{"formula": "trigonal magnesium metaphosphate (MgP2O6)", "sg": "P-31m, trigonal", "xc": "DFT (r2SCAN)", "calculated energy gap [eV]": 7.05}
{"formula": "trigonal Sn11C", "sg": "P3m1, trigonal", "xc": "DFT (r2SCAN)", "heat of formation [eV per atom]": 0.35}
{"formula": "tetragonal ZrCo2BSi", "sg": "I4mm, tetragonal", "xc": "SevenNet-l3i5 (machine-learned potential)", "heat of formation [eV per atom]": -0.73}
{"formula": "rhombohedral nickel carbodiimide (NiCN2)", "sg": "R-3m, rhombohedral", "xc": "revPBE0", "largest on-site spin moment [Bohr magnetons]": 1.677}
{"formula": "cubic AuZn3", "sg": "Pm-3m, cubic", "case": "lattice parameters set to AuNi3 values", "observed": "unstrained AuZn3 (primitive cubic, Pm-3n): band gap 0 eV (a metal, no gap)", "xc": "MS-PBEl", "calculated energy gap [eV]": 0.00}
{"formula": "orthorhombic SrLuAgSe3", "sg": "Cmcm, orthorhombic", "xc": "MACE-MPA-0 (machine-learned potential)", "Hill-averaged shear modulus G_H [GPa]": 21.81, "Young's modulus (Voigt–Reuss–Hill average) [GPa]": 56.18, "Poisson's ratio from the Hill-averaged bulk and shear moduli": 0.288, "polycrystalline longitudinal sound velocity [km s⁻¹]": 3.316, "speed of sound (shear waves, polycrystal) [km s⁻¹]": 1.810, "Debye temperature (elastic) [K]": 204.8}
{"formula": "orthorhombic SrIn4AgPd2", "sg": "Immm, orthorhombic", "xc": "DFT (r2SCAN)", "remark": "without LO-TO splitting", "highest Γ-point phonon frequency [1/cm]": 171}
{"formula": "cubic TiMnRhPb", "sg": "F-43m, cubic", "xc": "PET-OMat-S (machine-learned potential)", "lowest Γ-point phonon frequency excluding acoustic modes (imaginary reported as negative) [1/cm]": 171.7}